Task: estimate the r²SCAN+rVV10 result for the reaction HfCpCl3 → HfCl3* + C5H5* (HfCpCl3 = trichloro(cyclopentadienyl)hafnium) at a full inhibitor layer of aniline (bound by aniline → C6H6N* + ½ H2; 5.4 per nm²), less one molecule per cell, on clean copper (111) surface (slab cell with a surface area of 1.48 nm²).
Answer: partial charge of the reacting Cu atom at the transition state from Bader analysis 0.06 e and partial charge of the reacting Hf atom at the transition state from Bader analysis 2.33 e

Q: What does scalar-relativistic LDA give for a neutral Al atom interacting with a neutral Cs atom in vacuum (lowest state found, E(AB) − E(A) − E(B)) (remark: not checked against measurements)?
A: The E_int at R = 0.6 Å is 785.7 eV, the E_int at R = 0.7 Å is 481.1 eV, the E_int at R = 0.8 Å is 301.0 eV, the E_int at R = 0.9 Å is 197.4 eV, the E_int at R = 1 Å is 135.7 eV and the E_int at R = 1.1 Å is 96.34 eV.

Q: What does r²SCAN give for an O atom (bonded to 3 In and 1 Zn; 3.55 Å from the defect) at interstitial H (charge -1; as a hydroxyl; nearest metals In at 2.5 Å, Zn at 2.7 Å, In at 2.7 Å, In at 2.8 Å and In at 3.1 Å) in amorphous mixed oxide of indium, gallium and zinc in the atomic proportions 3:1:1 (remark: not checked against measurements; a learned potential made the glass; it may ionize in a larger cell; metals trap two of the electrons, and in HSE06 such forms are almost never as stable as charge +1; includes a lasting rearrangement of the glass; without the cell's charged background, about 0.2 eV higher per unit of positive charge; with the core hole its sign may differ)?
A: The initial-state ΔBE(O 1s) vs. the O mean in the defect-free film is 0.06 eV and the change in the atom's initial-state O 1s binding energy on introducing the defect is 0.13 eV.

Q: What does PW6B95-D3(BJ)//ωB97X-D3(BJ) give for the gas-phase reaction Si(OCH3)3(CH2CH2CH3) + Si(CH3)(OSiH3)3 → Si(CH3)(OCH3)2(CH2CH2CH3) + Si(OCH3)(OSiH3)3 (second reactant: a molecular model of a methyl; surface modeled: a low-k organosilicate) (remark: not checked against measurements)?
A: The 298 K reaction enthalpy is 9.4 kJ/mol.

Task: estimate the r²SCAN result for an O atom (bonded to 2 In and 1 Ga; to 2 In, 1 Ga and 1 Zn without the defect; 2.95 Å from the defect) at an O vacancy (charge 0; the missing O was bonded to 2 Ga and 1 Zn; nearest metals Ga at 1.1 Å, Zn at 2.1 Å, Ga at 2.8 Å, Ga at 3.0 Å and Ga at 3.2 Å) in InGaZnO4 in the amorphous phase (remark: not checked against measurements; a learned potential made the glass; with the core hole its sign may differ).
Answer: initial-state ΔBE(O 1s) vs. the O mean in the defect-free film 0.51 eV and change in the atom's initial-state O 1s binding energy on introducing the defect -0.09 eV

Task: estimate the transition-state theory on optB88-vdW//r²SCAN+rVV10 result for the reaction [C2H3O2]* + Ru(chd)(CO)3 → [C2H3O2]Ru(chd)(CO)2* + CO (Ru(chd)(CO)3 = tricarbonyl(1,3-cyclohexadiene)ruthenium) at a full inhibitor layer of acetic acid (bound by AcOH → C2H3O2* + ½ H2; 7.6 per nm²), less one molecule per cell, on clean ruthenium (0001) surface (10 Pa gas pressure, 1.57 nm² cell) (remark: not checked against measurements; from a constrained structure, not a true saddle; with estimated vibrations).
Answer: log10 of the site-normalised net rate (s⁻¹) at 150 °C, parallel reactions not considered -24.0, log10 of the site-normalised net rate (s⁻¹) at 250 °C, parallel reactions not considered -20.2 and log10 of the site-normalised net rate (s⁻¹) at 350 °C, parallel reactions not considered -17.5

Task: estimate the optB88-vdW//r²SCAN+rVV10 result for the reaction Ru(cymene)(chd·H)* + H2 → RuH(cymene)* + chd·H2 on methylated amorphous SiO2 (a model of SiOCH), with 2.8 Si-CH3 and 1.4 OH per nm², carrying the product of O-H* + Ru(cymene)(chd) → O-Ru(cymene)(chd·H)* (slab cell with a surface area of 1.45 nm²) (remark: not checked against measurements; one patch of a glass that a learned potential made; the slab may have a lower form).
Answer: reaction energy from the separated reactants to the adsorbed products -0.04 eV, E(separated products) − E(separated reactants) 0.55 eV and product desorption energy 0.59 eV

Task: estimate the B2GP-PLYP-D3(BJ)//ωB97X-D3(BJ) result for the gas-phase dissociative ionization e⁻ + CH → C + H⁺ + 2 e⁻ (remark: not checked against measurements).
Answer: thermochemical reaction threshold ΔE(0 K) 16.93 eV

Q: What does r²SCAN give for polar orthorhombic (Pca21) Hf0.5Zr0.5O2 ((011) film, +2% biaxial strain, one Hf16Zr16O64 SQS) (remark: not checked against measurements)?
A: The lattice parameter a is 5.372 Å, the b-axis lattice parameter is 5.058 Å and the unit-cell dimension along the c axis is 5.099 Å.

Q: What does r²SCAN ΔSCF give for an O atom (neighbours Zn at 2.04 Å (which has 4 O), Zn at 2.04 Å (5 O), In at 2.14 Å (6 O), In at 2.16 Å (6 O)) in a-In-Zn-O (cation ratio In:Zn = 1:3) (no defects, quench #3) (remark: not checked against measurements; a learned potential made the glass)?
A: The O 1s core-level shift (CLS) from the mean O binding energy in the pristine film is -0.15 eV.

Q: What does LAK on r²SCAN geometries give for a Ga atom (bonded to 4 O; 2.90 Å from the defect) at an O vacancy (charge +2; the missing O was bonded to 1 In and 2 Ga; nearest metals Ga at 2.4 Å, In at 2.5 Å, Ga at 2.9 Å, Ga at 2.9 Å and Ga at 3.3 Å) in amorphous In-Ga-Zn oxide (In:Ga:Zn = 1:4:1) (remark: such values missed their lab check; a learned potential made the glass)?
A: The C_Q(⁷¹Ga) is -11.0 MHz.

Q: What does RPBE//rev-vdW-DF2 give for CHNC(CH3)NC(ads) → CNC(CH3)NC(ads) + H(ads) on the Rh(111) surface (remark: not checked against measurements)?
A: The reaction energy relative to isolated adsorbed species, without coadsorbate interactions is -0.45 eV.

Q: What does r²SCAN+rVV10 give for fluorinated HfO2(001) (monoclinic), 7.6 bridging F nm⁻², after adsorption of 5.7 HF nm⁻² (A = 1.05 nm² per surface cell) (remark: a rebuilt layer, which a real surface needn't reach; the starting surface has a lower form)?
A: The mean net atomic charge (Bader) of added H with 1 O neighbours is 0.65 e and the average H–O distance for added H with 1 bonded O neighbours is 0.972 Å.

Q: What does HSE06 on r²SCAN geometries give for an O atom (bonded to 2 In and 1 Ga at 1.86 to 2.11 Å) (the higher in coupling of 2 such) in amorphous mixed oxide of indium, gallium and zinc in the atomic proportions 3:2:1 (no defects, quench #2) (remark: such values missed their lab check; a learned potential made the glass)?
A: The nuclear quadrupole coupling constant C_Q of ¹⁷O is 5.83 MHz.

Q: What does r²SCAN give for the antiphase boundary on (1 0 0) with displacement vector 1/3[0 0 1] in C11b WSi2?
A: The largest interstitial site radius, center to nearest nucleus is 1.84 Å.

Task: estimate the GGA-PBEsol result for wurtzite AlN with 12.5% Sr and 12.5% Ge on the cation sublattice (fully relaxed, single Al36Sr6Ge6N48 SQS) (remark: the same calculation in r2SCAN+rVV10 missed its lab check).
Answer: thickness-mode electromechanical coupling coefficient kt² 5.0 %